DFT results

Task: estimate the RPBE//r2SCAN+rVV10 result for the etch step Cl2(g) → Cl (on a further Si) + Cl (on a further Si), with the surface's Si-Si and Si-Si parted, and Si-H formed (the first reaction of Cl2 near the Ge-Si back bond of (*Si)GeCl3) on Si(111), with one H on each top Si atom (1.15 nm² cell) (remark: not checked against measurements).
Answer: ΔE_ads before reaction (negative if bound) 0.27 eV and ΔE_rxn (separated reactants → product) -0.11 eV

Q: What does RPBE//r2SCAN+rVV10 give for the reaction N-SiH2(NEt2)* + N2H4 → N-SiH2(NHNH2)* + HNEt2 (co-reactant's ligand exchange; following N-H* + SiH2(NEt2)2 → N-SiH2(NEt2)* + HNEt2; the grafted Si is bonded to one NH of the surface) on β-phase Si₃N₄(0001) at coverages of 6.0 NH₂ nm⁻² and 6.0 NH nm⁻² (1.50 nm² cell) (remark: not checked against measurements)?
A: The ΔE_ads of the pre-reaction complex (negative when bound) is 0.14 eV, the reaction energy after byproduct desorption, relative to the separated reactants is -0.32 eV, the energy of the adsorbed products relative to the separated reactants, prior to desorption is 0.01 eV and the desorption energy of the gas-phase product is -0.33 eV.

Task: estimate the HSE06-D3(BJ)//r2SCAN+rVV10 with a ωB97M-V cluster correction result for the reaction O-TaCl4* + H2 → O-TaHCl3* + HCl (co-reactant's ligand exchange; following O-H* + TaCl5 → O-TaCl4* + HCl; the grafted Ta is bonded to one O and one OH of the surface) on SiO₂(101) (α-cristobalite, 4.9 single silanols/nm²) (1.63 nm² cell) (remark: not checked against measurements).
Answer: ΔE_ads of the pre-reaction complex (negative when bound) -0.10 eV, reaction energy after byproduct desorption, relative to the separated reactants 1.23 eV, energy of the adsorbed products relative to the separated reactants, prior to desorption 0.95 eV and desorption energy of the gas-phase product 0.29 eV

Q: What does r2SCAN+rVV10 give for the reaction SiH2Cl2 → SiH2Cl* + Cl* (dissociative adsorption) on bare Ge(100), with buckled dimers (p(2×2)) (1.28 nm² cell) (remark: not checked against measurements)?
A: The adsorption energy of the reactant before it reacts (negative values mean binding) is -0.45 eV, the reaction energy ΔE, separated reactants → product is -1.39 eV and the reaction energy relative to the separated reactants, product at the best site found is -1.56 eV.

Q: What does rev-vdW-DF2//r2SCAN+rVV10 give for the ligand transfer F* + In(CH3)3 → CH3* + InF(CH3)2, which hands CH3 to a top Al atom (originally bonded to 2 O and 2 F) on fluorinated α-Al₂O₃(0001), θ(F) = 10.2 nm⁻² (1.37 nm² cell) (remark: not checked against measurements; the starting site has a lower form)?
A: The ΔE_ads before reaction (negative if bound) is -1.14 eV, the reaction energy ΔE = E(separated products) − E(separated reactants) is 0.28 eV, the ΔE_rxn (separated reactants → adsorbed products, before desorption) is -1.26 eV and the product desorption energy is 1.54 eV.